Formula & Space group & Theory & Formation energy from the elements [eV atom⁻¹] \\
\hline
La3WO7 & P21/m & r2SCAN+U & -3.37 \\